{"compound": "α-cristobalite SiO2(101) with a single-silanol surface concentration of 4.9 × 10¹⁴ cm⁻²", "system": "reaction B-O-H* + ZnEt2 → B-O-ZnEt* + C2H6 (next cycle's ligand exchange; following O-H* + BCl3 → O-BCl2* + HCl and then O-BCl2* + H2O → O-BCl(OH)* + HCl and then O-BCl(OH)* + H2O → O-B(OH)2* + HCl; the grafted B is bonded to one O of the surface), 1.63 nm² supercell", "method": "HSE06-D3(BJ)//r2SCAN+rVV10", "remark": "r2SCAN+rVV10 missed its lab check on barriers", "barrier height ΔE‡ referenced to the adsorbed reactant state [eV]": 0.70, "ETS relative to the separated reactants [eV]": -0.02, "reverse activation energy relative to the adsorbed products [eV]": 1.62, "overall kinetic barrier (largest E_later − E_earlier over all pairs of states, counting desorption) [eV]": 0.70}
{"compound": "reaction WCl5(NiPr2)(g) → WCl4(NiPr2)(g) + Cl(g)", "method": "r2SCAN-D4//ωB97X-D3(BJ)", "remark": "not checked against measurements", "BDE(0 K) [eV]": 2.21}
{"compound": "0.25 ML O(fcc)/Ir(111)-(2×2)", "system": "O atom (in C3CoNO4; bonded to C; O-C 1.13 Å) of reacted Co(CO)3(NO) (split into C2CoNO3 (on Ir) and CO (on Ir and O)), adsorbate coverage of 0.98 per nm²", "method": "PBEsol ΔSCF on r2SCAN+rVV10 geometries", "remark": "not checked against measurements; other products may be lower; a charge-transfer final state, so the main line may lie higher", "ΔBE(O 1s) vs. O bonded to C in Co(CO)3(NO)(g) (adsorbate-free surface work function Φ added) [eV]": -1.55}
{"compound": "β-gallium oxide", "space_group": "C2/m", "system": "Zr at the Ga position next to a vacancy on the Ga sublattice (Zr_Ga–V_Ga), Ga sites: CN = 4 to O, d_avg = 1.84 Å, and CN = 4 to O, d_avg = 1.84 Å, M = 1 μB (q = +1), 2 μB (q = 0), metastable at q = +1", "method": "HISS", "remark": "it has rearranged away from the named sites; one charge is never the lowest (negative U); may be a broken-symmetry spin state; its two charges lie on unlike sites; such values missed their lab check", "vertical luminescence energy for conduction-band electron capture, initial defect charge +1 [eV]": 2.93}
{"compound": "germanium nitride", "space_group": "P63/m", "system": "isostructural with β-Si3N4, [10-10] tensile strain under uniaxial stress conditions", "method": "r2SCAN", "Ge-N bond length (most elongated bond of this type) under a tensile strain of 12.5% [Å]": 1.966, "Ge-N bond length (most elongated bond of this type) under a tensile strain of 15% [Å]": 1.999, "Ge-N bond length (most elongated bond of this type) under a tensile strain of 17.5% [Å]": 2.041, "Ge-N bond length (most elongated bond of this type) under a tensile strain of 20% [Å]": 2.092, "Ge-N bond length (most elongated bond of this type) under a tensile strain of 22.5% [Å]": 2.174}
{"compound": "aqueous [Y(C3H2O4)(OH)(H2O)4]", "system": "pentagonal bipyramidal, singlet, ligand bound by 2 carboxyl O; ligand, in any protonation state: malonate", "method": "B3LYP-D4/C-PCM with no outer waters", "highest harmonic frequency [cm-1]": 3897}
{"compound": "reaction 13 Al(CH3CH(CH2)CH3)3(g) + 2 IrF6(g) → Ir2Al9(s) + 4 AlF3(g) + 39 CH3C(CH2)CH3(g) + 39/2 H2(g)", "method": "RPBE//rev-vdW-DF2", "remark": "this method missed its lab check, putting depositions too far uphill", "reaction energy (electronic) [eV]": -13.70, "reaction free energy at 200 °C with each gas at 1 bar [eV]": -52.82, "reaction free energy at 300 °C with each gas at 1 bar [eV]": -59.78, "reaction free energy at 400 °C with each gas at 1 bar [eV]": -66.76}
{"compound": "platinum", "space_group": "Fm-3m", "system": "free-standing (111) nanofilm (thickness 1.13 nm), 5 layers of atoms, upper face decorated with ordered chlorine adatoms (7.5 nm⁻²), J ∥ [1-21], T = 300 K", "method": "PBEsol + non-self-consistent spin-orbit coupling", "remark": "not checked against measurements; the adsorbed atoms are so close that they probably repel and overlap", "width-normalized ballistic conductance [G₀/nm]": 19.6, "ballistic conductance per unit area [×10¹⁵ S/m²]": 1.34, "bulk-normalized ballistic conductance per area": 0.756, "CRTA conductivity divided by the bulk value at identical τ": 0.553, "ballistic conductance ratio G/G_clean (same crystallographic direction)": 0.888}
{"compound": "hydroxylated α-Al2O3(0001) with 15.3 bridging OH/nm²", "system": "reaction O-H* + Cu(acac)2 → O-Cu(acac)* + Hacac (first ligand exchange), 1.37 nm² surface cell", "method": "HSE06-D3(BJ)//r2SCAN+rVV10", "remark": "not checked against measurements", "adsorption energy before reaction (negative if bound) [eV]": -2.04, "E_rxn (separated products vs. separated reactants) [eV]": 0.18, "reaction energy from separated reactants to separated products, best site found [eV]": -0.20, "pre-desorption reaction energy, from separated reactants to adsorbed products [eV]": -0.81, "product desorption energy [eV]": 0.99}
{"compound": "bimolecular gas-phase exchange CuCl + GeH4 → CuH + GeH3Cl", "method": "ωB97M-V//ωB97X-D3(BJ)", "remark": "not checked against measurements; the saddle lies below the separated products", "298 K activation enthalpy for the singlet channel measured from the separated-reactant asymptote [kJ mol⁻¹]": 21.4}
{"compound": "HfZrO4", "space_group": "Pc", "system": "Al on Hf's site next to interstitial H, polar orthorhombic phase, Hf and Zr in alternate (001) planes, charge -1, spin 1/2, about C1 symmetry", "method": "r2SCAN on HSE06 geometries", "remark": "this charge is never the stable one", "sum of Al atomic spin populations [electrons]": 0.00, "sum of H atomic spin populations [electrons]": 0.00, "sum of Hf atomic spin populations [electrons]": 0.12, "sum of O atomic spin populations [electrons]": 0.29, "sum of Zr atomic spin populations [electrons]": 0.59}
{"compound": "zinc-blende GaAs", "space_group": "F-43m", "system": "N on As's site next to interstitial H, charge 0, spin 1/2, about C3v symmetry, nucleus: H with 1 N at 1.04 Å, part of the defect, 2.19 Å from the atom with the most spin", "method": "PBEsol on HSE06 geometries", "isotropic hyperfine constant a of the ¹H nucleus [MHz]": -11.8, "¹H anisotropic hyperfine constant b (A∥ = a + 2b) [MHz]": 17.5, "integrated spin magnetization in the atom's Voronoi volume [electrons]": 0.170}
{"compound": "transition structure for formation of CoCl(CO)3 and Ti(CH2CHCH2)Cl3 via gas-phase ligand exchange of Co(CH2CHCH2)(CO)3 with TiCl4", "system": "step 1 of 2 on the triplet surface", "method": "ωB97X-D3(BJ)", "d(Ti–C) for the bond formed by the reaction [Å]": 3.53, "Ti–C Mayer BO (bond made in the reaction)": 0.06}
{"compound": "bare Cu2O(111)", "system": "reaction Cu* + HCl(g) + pyridine(g) → Cu vacancy holding 1 H + CuCl(py)(g) (py = pyridine) at a top Cu atom (originally bonded to 1 O), 1.24 nm² cell", "method": "rev-vdW-DF2//r2SCAN+rVV10", "remark": "not checked against measurements; its electronic state is in doubt", "energy of the overall reaction per atom removed [eV]": -0.73}
{"compound": "HCOOH* → COOH* + H* on acac-precovered Ru(10-15) (1.8 acac/nm²)", "system": "1.69 nm² cell, acac: acetylacetonate", "method": "r2SCAN+rVV10//rev-vdW-DF2", "remark": "the same calculation in rev-vdW-DF2 missed its lab check on clean surfaces' barriers; the clean surface was searched harder than the layer; the saddle is mainly another motion than the bond's breaking; the clean surface's value is doubtful; the clean surface's cell may differ in width", "transition-state destabilization relative to the clean surface, both energies referenced to the gas (positive = less stable) [eV]": -0.25}
{"compound": "monoclinic hafnium oxide", "space_group": "P21/c", "system": "Lu at the Hf position next to S at the O position (Lu_Hf–S_O), charge 0, spin 1/2, on the O site with 3 Hf at a mean 2.08 Å, about C1 symmetry, nucleus: O with 2 Hf at 2.02 to 2.08 Å and 1 Lu at 2.17 Å, 3.06 Å from the atom with the most spin", "method": "DD-PBE0 on HSE06 geometries", "remark": "this charge is never the stable one", "Fermi contact hyperfine coupling a_iso of ¹⁷O [MHz]": -5.91, "¹⁷O anisotropic hfi parameter (A∥ − a)/2 [MHz]": -3.13, "¹⁷O CQ [MHz]": -1.23, "integrated spin magnetization in the atom's Voronoi volume [electrons]": 0.021}
{"compound": "In-Ga-Zn oxide (amorphous, 1:4:1 metal atomic ratio)", "system": "O atom (bonded to 3 Ga; 3.12 Å from the defect) at an O vacancy holding two H (charge 0; as two H on metals; the missing O was bonded to 1 In, 1 Ga and 1 Zn; nearest metals Zn at 2.1 Å, Ga at 2.2 Å, In at 2.6 Å, Ga at 2.8 Å and Zn at 3.1 Å)", "method": "LAK on r2SCAN geometries", "remark": "such values missed their lab check; a learned potential made the glass; the sign means little, as η is near 1", "¹⁷O NMR quadrupolar coupling parameter C_Q [MHz]": 2.81}
{"compound": "hydroxylated rutile SnO2(110), with 4.7 terminal OH and 4.7 bridging OH per nm²", "system": "ordered monolayer of the aminosilane C10H17NSi (O-H* + R-SiMe2(NMe2) → O-SiMe2R* + HNMe2, R = phenyl), 2.33 molecules per square nanometre, with 1 in the computational cell", "method": "rev-vdW-DF2", "remark": "sensitive to the slab's thickness", "average number of bonds to the surface [per molecule]": 1, "adsorbate–surface Si–O bond length [Å]": 1.69}
{"compound": "H-Ge(111) surface with each top Ge atom singly terminated", "system": "etch step (*Ge)GeH2F → *GeH + GeHF(g) (GeHF leaving), 1.25 nm² surface cell", "method": "HSE06-D3(BJ)//r2SCAN+rVV10 with a ωB97M-V cluster correction", "remark": "r2SCAN+rVV10 missed its lab check on desorption", "reaction energy ΔE with the products at infinite separation [eV]": 1.60}
{"compound": "ZrSiO4", "space_group": "I41/amd", "system": "vacancy of O next to a vacancy of O, charge -3, spin 1/2, about C1 symmetry, nucleus: Zr with 6 O at 2.13 to 2.72 Å and 1 Zr at 3.09 Å, 3.09 Å from the atom with the most spin", "method": "DD-PBE0 on HSE06 geometries", "remark": "hardly checked against measurements for such a metal; much of the isotropic part may be the PAW potential's error; the isotropic part is numerically unsure by about 3 MHz; the orbital term is left out, and may be large; the isotropic part lacks core polarization", "⁹¹Zr isotropic hyperfine coupling constant [MHz]": -32.3}
{"compound": "dissociation of adsorbed SiH2Cl2 into SiHCl2* and H* on Si-terminated NiSi2(111) bearing 5.2 CH2CHCH2 per nm²", "system": "surface cell area 1.15 nm²", "method": "RPBE//rev-vdW-DF2", "remark": "the surface itself rearranges; the layer has a lower arrangement that the search missed; the barrier may be too high, as the path starts above the reactants' lowest state; the layer rearranges into a higher form than its reference, and a lower one may exist; the search may have missed a lower arrangement of the layer", "activation energy of the reverse reaction from the separately adsorbed products [eV]": 1.90}
{"compound": "tetragonal (P42/nmc) ZrO2 supercell with 6.25 Al atoms per 100 cation sites and 1.56 compensating vacancies per 100 O sites, with the dopants filling consecutive cation planes stacked along [001] of the polar phase", "system": "Zr30Al2O63 supercell, zero stress", "method": "r2SCAN+rVV10", "average Bader charge per Al atom [e]": 2.59, "average Bader charge per Zr atom [e]": 2.69, "average Bader charge per O atom [e]": -1.36}
{"compound": "silicon (111) terminated atop every surface silicon atom by hydrogen, with 5.2 hydrogen per nm² exchanged for chlorine", "system": "one impact of a neutral 50 eV Ar atom, normal incidence, b(Cl) = 1.16 Å and b(Si) = 1.16 Å, with Cl 2.0 Å above and Si 0.1 Å below the top, Ts = 0 K", "method": "PBEsol on r2SCAN geometries", "remark": "not checked against measurements; a longer run might end differently; the slab is thin for this impact; one trajectory, not a mean", "post-impact energy of the relaxed slab and all species leaving it, kinetic energy excluded, with respect to the original slab and the isolated projectile [eV]": 10.42}
{"compound": "a-InZnO (In:Zn = 1:3)", "system": "O atom (bonded to 3 In; 2.57 Å from the defect) at interstitial H (charge -1; as a hydroxyl; nearest metals In at 2.4 Å, In at 2.5 Å, Zn at 2.6 Å, Zn at 2.8 Å and In at 3.0 Å)", "method": "LAK on r2SCAN geometries", "remark": "such values missed their lab check; a learned potential made the glass; it may ionize in a larger cell; metals trap two of the electrons, and in HSE06 such forms are almost never as stable as charge +1", "¹⁷O NMR quadrupolar coupling parameter C_Q [MHz]": 3.90}
{"compound": "single calcium adatom on suspended monolayer GaS without defects", "system": "at the energy maximum along the penetration reaction coordinate", "method": "r2SCAN+rVV10", "energy penalty for distorting the sheet [eV]": 3.77}
{"compound": "4H-silicon carbide", "space_group": "P63mc", "system": "native C interstitial next to a native C interstitial (C_i–C_i), N↑ − N↓ equivalent to 0 μB at q = +2 and 1 μB at q = +1", "method": "HISS + one-dimensional multiphonon theory with HSE06 coupling", "remark": "from an extrapolated curve; other routes probably dominate; such values missed their lab check badly, and real capture can be far faster", "direct nonradiative multiphonon electron capture cross section at T = 300 K, initial charge state +2 [cm²]": 8.1e-23}
{"compound": "In-Ga-Zn oxide (amorphous, 3:1:1 metal atomic ratio)", "system": "In atom (bonded to 6 O; to 5 O without the defect; 2.70 Å from the defect) at interstitial H (charge -1; as a hydroxyl; nearest metals Zn at 2.5 Å, Ga at 2.7 Å, In at 2.7 Å, Zn at 2.7 Å and In at 2.9 Å)", "method": "r2SCAN", "remark": "not checked against measurements; a learned potential made the glass; it may ionize in a larger cell; metals trap two of the electrons, and in HSE06 such forms are almost never as stable as charge +1; without the cell's charged background, about 0.2 eV higher per unit of positive charge; with the core hole its sign may differ", "initial-state contribution to the In 1s binding energy shift from the average over In atoms in the defect-free film [eV]": -0.14, "In 1s binding energy shift without final-state effects, relative to the same atom in the absence of the defect [eV]": -0.09}
{"compound": "AlN", "space_group": "P63mc", "system": "Ge on Al's site at the threading edge (a-type) dislocation, Burgers vector 1/3⟨11-20⟩, line along [0001], glide plane (1-100), core structure: 4 ring, one defect per 10.0 Å of line", "method": "r2SCAN", "remark": "not checked against measurements", "Fermi level above the bulk VBM at which the defect at the core changes between charge states +1 and 0 [eV]": 1.86, "Fermi level above the bulk VBM at which the defect at the core changes between charge states 0 and -1 [eV]": 2.03, "ε(+1/-1) − E_VBM in the bulk [eV]": 4.15}
{"compound": "unsupported (010) nanosheet comprising 2 cationic layers of orthorhombic Pca21-ZrO2", "system": "polar axis ∥ c, adsorbate-free", "method": "r2SCAN+rVV10", "remark": "not checked against measurements; it may have no barrier to the lower form; only metastable", "relative polar displacement (film center/bulk, along P_bulk) [%]": 98, "in-plane cation–anion polar displacement magnitude δ∥ at the film center [Å]": 0.283, "absolute out-of-plane polar displacement of the cations with respect to the anions at mid-film [Å]": 0.000}
{"compound": "molybdenum", "space_group": "Im-3m", "system": "(100) cleavage through a layer of substitutional Se on Mo sites, 2.52 Se atoms/nm² (1 per 4 primitive surface cells), charge-neutral supercell, cleaved between atomic layers 1.58 Å apart", "method": "PBEsol on rescaled r2SCAN geometries", "remark": "not checked against measurements; may be of another magnetic state", "change in rigid work of separation per Se atom relative to the pure crystal [eV]": -2.94, "maximum traction under rigid separation (estimated at the r2SCAN peak-traction opening) [GPa]": 36.5, "estimated change in peak cohesive stress (σ_max − σ_max,pure)/σ_max,pure at the r2SCAN peak-traction opening [%]": -13.5}
{"compound": "pristine TiN(100) surface", "system": "reaction CCTBA → CO* + C11H10Co2O5* (dissociative adsorption), 1.16 nm² surface cell", "method": "r2SCAN+rVV10", "remark": "this method missed its lab check on barriers", "forward reaction barrier from the adsorbed state [eV]": 0.88, "transition state energy with respect to the isolated reactants [eV]": -1.98, "backward reaction barrier [eV]": 0.77, "overall activation energy, largest rise from any state to a later one [eV]": 0.88}
{"compound": "a-GaZnO (Ga:Zn = 1:1)", "system": "O atom (bonded to 1 Ga and 3 Zn; 3.01 Å from the defect) at an O vacancy (charge +2; the missing O was bonded to 2 Ga and 2 Zn; nearest metals Ga at 1.8 Å, Ga at 2.0 Å, Zn at 2.1 Å, Zn at 2.6 Å and Zn at 3.4 Å)", "method": "LAK on r2SCAN geometries", "remark": "such values missed their lab check; a learned potential made the glass", "¹⁷O NMR quadrupolar coupling parameter C_Q [MHz]": 2.70}